Calculated properties

crystal; symmetry; system; functional; theoretical band gap [eV]
MnCuRbTe2; I-4m2, #119; +2.4% uniaxial strain along [001], other dimensions held; HSE06 hybrid DFT; 1.79
Ag2SiO3; P212121; +1.6% uniaxial strain along [010]; r2SCANh; 1.82